First-principles data

With PBEsol, we obtain for a neutral N interstitial in Ta2CN (P-6m2) (calculated in a cell of 32 atoms) a density of states within about 0.4 eV of the Fermi level of 0.309 states/eV per atom. Calculations on Fe on the Pd site in CoPdNi2 (P-6m2) (1-in-9 replacement) with r2SCAN yield a density of states within about 0.4 eV of the Fermi level of 1.004 states/eV per atom, a spin polarisation near the Fermi level of -69.40 % and a largest spin moment on one atom of 3.363 μB. Calculations on CoIn4 (Pm-3m) with HSE06 yield a density of states within about 0.4 eV of the Fermi level of 0.345 states/eV per atom, a shear modulus (Hill average) of 20.12 GPa, a Young's modulus (Hill average) of 54.42 GPa, an elastic constant C11 of 140.0 GPa, an elastic constant C12 of 21.91 GPa and an elastic constant C44 of 7.80 GPa. With HSE06, we obtain for neutral antisite Mo on the Ta sublattice (next to 6 Se) in TaMoSe3Te (Pmm2) (calculated in a cell of 24 atoms) (remark: doubtful: the cell's symmetry or starting geometry may have kept it from a lower structure) a density of states within about 0.4 eV of the Fermi level of 0.399 states/eV per atom. With r2SCAN, we obtain for Ca2Zn2Bi3 (P-1) (remark: doubtful: the average over energy may be far from the value at the Fermi level itself, and can even change the other way) a density of states within about 0.4 eV of the Fermi level of 0.113 states/eV per atom. Calculations on As substituting for S in UPS (P4/nmm) (1 in 8) with LDA yield a density of states within about 0.4 eV of the Fermi level of 1.714 states/eV per atom, a spin polarisation near the Fermi level of 48.19 %, a net spin moment of the cell of 13.33 μB and a largest spin moment on one atom of 1.510 μB. Calculations on Cs2RbNbOF5 (I4mm) with HSEsol (remark: doubtful: a missing or small moment may come from starting with too little spin, or none) yield a density of states within about 0.4 eV of the Fermi level of 0.279 states/eV per atom. With PBEsol, we obtain for ScTiCo2 (P4/mmm) a density of states within about 0.4 eV of the Fermi level of 0.802 states/eV per atom, a spin polarisation near the Fermi level of 9.72 % and a largest spin moment on one atom of 0.591 μB. Calculations on Al on the Sn site (5-fold site) in Sr2Rh4Sn3Sb (C222) (1-in-9 replacement) with r2SCAN yield a density of states within about 0.4 eV of the Fermi level of 0.506 states/eV per atom. Calculations on neutral antisite Pd on the Ge sublattice (next to 3 Nb and 6 Pd) in NbPdGe (P-62m) (calculated in a cell of 27 atoms) with PBEsol yield a density of states within about 0.4 eV of the Fermi level of 0.655 states/eV per atom. With rVV10, we obtain for Br substituting for Te in Pt2Se3Te (Pm) (1 in 4) a density of states within about 0.4 eV of the Fermi level of 0.383 states/eV per atom. Calculations on Sc8Se3S4 (C2/m) with HSE06 yield a density of states within about 0.4 eV of the Fermi level of 0.382 states/eV per atom. With MS-B86bl, we obtain for a neutral Ge vacancy in ScGeSe (P4/nmm) (24-atom cell) (remark: doubtful) a density of states within about 0.4 eV of the Fermi level of 0.385 states/eV per atom. With HSEsol, we obtain for a neutral Zr-on-Fe antisite in HfZrMnFe (F-43m) (32-atom cell) a density of states within about 0.4 eV of the Fermi level of 0.396 states/eV per atom, a spin polarisation near the Fermi level of -2.31 %, a net spin moment of the cell of 1.071 μB and a largest spin moment on one atom of 0.675 μB. With r2SCAN, we obtain for Zr2AsN (P4/mmm) a density of states within about 0.4 eV of the Fermi level of 0.445 states/eV per atom and a highest zone-centre vibration of the computed cell of 352.4 cm⁻¹. Calculations on La4Bi2AsTe (P2/m) with EV93 yield a density of states within about 0.4 eV of the Fermi level of 0.380 states/eV per atom.